## amorphous In-Zn-O with In:Zn = 5:1, In atom (bonded to 6 O at 2.17 to 2.28 Å), sample 6, generated by quenching, no defect introduced
r2SCAN with semicore states results
remark: such values missed their lab check, which had only other elements; a learned potential made the glass
quadrupole coupling constant C_Q of ¹¹⁵In: 149 MHz

## product complex of the gas-phase protolysis RuCp2 + HBr → RuCpBr + CpH, multiplicity: singlet
ωB97X-D3(BJ) results
entropy relative to the separated reactants at 298 K and 1 bar: -130.6 J/(mol K)
net Hirshfeld charge on the first reactant moiety: 0.29 e

## elementary step Rh(MeNC(Me)NMe)(CO)2* → Rh(CH3NC(CH3)NCH2)(CO)2* + H* on a CH3-precovered (6.4 nm⁻²) Rh(111) slab, 1.57 nm² cell, Me-amd: N,N'-dimethylacetamidinate
RPBE//rev-vdW-DF2 results
forward activation barrier from the adsorbed reactant: 1.42 eV
transition-state energy relative to that on the clean surface, both referenced to the gas phase: 1.99 eV

## the reaction SiH2Cl2* → SiHCl2* + H* on Ni-terminated δ-Ni2Si(100) (axes b < a < c) precovered with 13.4 Si per nm², 1.05 nm² cell
harmonic transition-state theory on RPBE//rev-vdW-DF2 results
remark: the surface itself rearranges; the reactant is unbound in this method, so this means little
decadic logarithm of the forward rate coefficient in s⁻¹ at 200 °C: 5.6
decadic logarithm of the forward rate coefficient in s⁻¹ at 300 °C: 6.8
decadic logarithm of the forward rate coefficient in s⁻¹ at 400 °C: 7.6

## clean anatase TiO2(101), C atom (bonded to O, and to Ti of the surface) of intact adsorbed CO, adsorbed at an areal density of 0.86/nm²
HSE06 ΔSCF on r2SCAN+rVV10 geometries results
remark: not checked against measurements; less sure, as electrons probably drifted into a level that the hole pulls down
C 1s core-electron binding energy shift (ΔCEBE) relative to C bound to O in an isolated CO molecule: -1.51 eV

## activated complex in the gas-phase protolytic reaction between RhCl3 and PH3 that yields Rh(PH2)Cl2 and HCl, via the spin-singlet route
ωB97X-D3(BJ) results
r_Rh–Cl (breaking bond): 2.43 Å
bond order (Mayer) of the Rh–Cl bond undergoing cleavage: 0.56
r_H–P (breaking bond): 1.75 Å
bond order (Mayer) of the H–P bond undergoing cleavage: 0.41
length of the forming Rh–P bond: 2.21 Å
MBO(Rh···P) for the bond being formed: 1.10

## OsAl (Pm-3m), Re on Al's site
r2SCAN results
QTAIM atomic charge q(Re): 0.51 e
Re site moment, m(Re): 0 Bohr magnetons
relaxation volume: 2.9 Å3
d_min(Re-Os): 2.60 Å
d_min(Re-Al): 3.02 Å

## gas-phase dissociative electron attachment e⁻ + IrCp(vtms) → IrCp⁻ + SiMe3(vinyl), vtms: vinyltrimethylsilane
B2GP-PLYP-D3(BJ)//ωB97X-D3(BJ) results
remark: not checked against measurements
thermochemical reaction threshold ΔE(0 K): 2.61 eV

## InP, Mn atom occupying an In lattice site (Mn(In)), most stable geometry for each charge state
DD-r2SCAN results
relaxation volume for q = -1, E_F at the VBM: -6.5 Å3
defect relaxation volume in charge state -1 at E_F = E_CBM: -20.5 Å3
sensitivity of the defect formation energy to biaxial tensile strain in the (001) plane, charge state -1, electron chemical potential at the VBM: 26 meV/%
strain coefficient of the formation energy for uniaxial stress along [110], tension positive, charge state q = -1, E_F = VBM: 13 meV/%

## 5-fold site of α-AlF3(01-12), reaction Al(OH)2* + F* → Al vacancy + AlF(OH)2(g) at a top Al atom (originally bonded to 5 F), 1.92 nm² supercell
RPBE//r2SCAN+rVV10 results
remark: not checked against measurements
energy required for desorption of the etch product: 3.69 eV

## α-quartz SiO2(10-10) with 7.6 vicinal silanols per nm², etch step (*O)Si(OH)3 + H2O(g) → *OH + Si(OH)4(g) (H2O breaking the last Si-O back bond, with a neighbouring group of the surface as the proton's relay; once the site has reacted with 2 H2O), cell area 1.31 nm²
RPBE//r2SCAN+rVV10 results
remark: r2SCAN+rVV10 missed its lab check on barriers
activation barrier relative to the adsorbed reactants: 2.03 eV
transition-state energy relative to the separated reactants: 1.67 eV
activation energy of the reverse reaction starting from the adsorbed products: 1.83 eV

## polar orthorhombic Pca21 phase of HfO2 with sulfur on 3.12% of the anion sites, polar–spacer layer exchange pathway, uniform ferroelectric switching in a Hf32O62S2 supercell at zero stress
PBEsol results
remark: not checked against measurements
ΔE_sw (switching barrier): 90.7 meV per formula unit
energy difference between the reversed and initial states at fixed dopant positions: 36.0 meV per formula unit
half of the polarisation reversal 2P_s along the c-axis: 55.2 μC/cm²

## slab model of the tetragonal ZrO2 (110) surface (P42/nmc, free-standing, 6 cation layers), Miller indices referred to a 3.6 × 3.6 × 5.2 Å cell, 1 HCl adsorbed per 26 Å² surface cell on each side
HSE06 on r2SCAN+rVV10 geometries results
remark: not checked against measurements; it may have no barrier to the lower form; sensitive to the arrangement of H; only metastable; the k-mesh can miss a band edge
electron affinity (EA) from the bulk conduction band minimum, higher-vacuum-level face: 2.94 eV
bulk-referenced electron affinity (lower-vacuum-level side): 2.80 eV

## a regular Si-O bond near the interface of amorphous HfO2 on amorphous SiO2, 1.3 Å into the amorphous SiO2 from interface 1, total charge 0, reaction: among the atoms of Si-O + NH3, a step that breaks Hf-O, Hf-O, Si-O, Si-N and N-H and forms Si-N and O-H
HSE06 results
remark: one path at one site in one model; a more direct path may be much lower; may include a change elsewhere in the stack; not checked against measurements
forward activation energy: 1.49 eV
back-reaction barrier, E_b,rev: 1.08 eV

## gas-phase dissociative ionization e⁻ + V(O)Et3 → VEt3⁺ (rearranged) + O + 2 e⁻
ωB97M-V//ωB97X-D3(BJ) results
remark: not checked against measurements
thermochemical reaction threshold ΔE(0 K): 12.57 eV

## H2 adsorbed on Al-terminated γ-TiAl(110) precovered with 10.2 CH3 per nm², supercell area of 1.37 nm²
RPBE//rev-vdW-DF2 results
remark: the same calculation in rev-vdW-DF2 missed its lab check on clean surfaces; the surface itself rearranges; the layer rearranges into a lower form than its reference; the layer has a lower arrangement that the search missed; may include a further rebuilding of the surface
E_ads (negative if bound): 0.02 eV
weakening of adsorption relative to the clean surface (positive if weaker): 0.02 eV